an N vacancy with added 2 H near the interface of Si3N4 on the polar faces of Al0.25Ga0.75N, 1.4 Å into the Al0.25Ga0.75N from interface 1, the metal face, (0001), of Al0.25Ga0.75N against Si3N4 by DFT-r2SCAN (remark: one site in one model; the passivant doesn't stay bonded at the defect; its depth differs with its charge; not checked against measurements) -> binding energy (positive if bound) relative to 2 separate atoms of interstitial H 5.8 Å into the Al0.25Ga0.75N (Fermi level at the VBM of Al0.25Ga0.75N) 0.44 eV, binding energy (positive if bound) relative to 2 separate atoms of interstitial H 5.8 Å into the Al0.25Ga0.75N (Fermi level at mid-gap of Al0.25Ga0.75N) 0.61 eV